Computed values

Compound & Space group & Functional & Electron effective mass [m_0] \\
\hline
CdBr$_{2}$·2H$_{2}$O & C2/m & r2SCAN+rVV10 & 0.34 \\